formula & symmetry & system & theory & result \\
\hline
V2MoIr & Fm-3m & - & r2SCAN & a 6.058 angstrom \\
Nb2 O8 Ta1 V1 & P2/m & Sc replacing Nb (Sc_{Nb}), substituted fraction x = 1/4 & r2SCAN & a 4.732 angstrom; unit-cell edge length b 3.086 angstrom; c-axis lattice parameter 9.536 angstrom; mean distance between the dopant and its 6 nearest neighbours 2.107 angstrom; volume change per atom 0.036 % \\
Pt1 Ti3 & Pm-3n & Lu replacing Pt (Lu_{Pt}), substituted fraction x = 1/8 & r2SCAN & a 5.068 angstrom; mean distance between the dopant and its 12 nearest neighbours 2.966 angstrom; volume change per atom 2.732 % \\
Cd4 Hg2 S3 Se3 & Pmm2 & - & r2SCAN & a 4.268 angstrom; unit-cell edge length b 4.269 angstrom; c-axis lattice parameter 17.97 angstrom \\